| compound | functional | remark | per-path rate constant for hopping in the lowest-barrier direction at 25 °C [s⁻¹] | per-path rate constant for hopping in the lowest-barrier direction at 100 °C [s⁻¹] | per-path rate constant for hopping in the lowest-barrier direction at 250 °C [s⁻¹] | per-path rate constant for hopping in the lowest-barrier direction at 400 °C [s⁻¹] |
|---|---|---|---|---|---|---|
| single Cu adatom on Co(0001) with Ag in a quarter of its top layer | transition-state theory on r²SCAN+rVV10 with RPBE's prefactor | not checked against measurements; the added element's arrangement is assumed | 84000 | 2.6e+06 | 1.3e+08 | 1.1e+09 |
| a single Co adatom on one layer of pseudomorphic Ti on Ta(110) | transition-state theory on r²SCAN+rVV10 with PBEsol's prefactor | not checked against measurements; functionals disagree on its spin; the added element's arrangement is assumed | 16000 | 650000 | 4.5e+07 | 4.7e+08 |
| Mo adatom on Mo(1 ML)/Ru(0001), pseudomorphic | transition-state theory on r²SCAN+rVV10 | not checked against measurements; the added element's arrangement is assumed | 1.8e+07 | 2e+08 | 3e+09 | 1.4e+10 |
| a single Pd adatom on one layer of pseudomorphic Pd on Cu(111) | transition-state theory on r²SCAN+rVV10 | not checked against measurements; the adatom is metastable, as it's lower once it enters or rearranges the surface; a lower route may have been missed; the added element's arrangement is assumed; the prefactor is assumed, and may be tenfold off | 2.7e+09 | 1.6e+10 | 1.3e+11 | 4.5e+11 |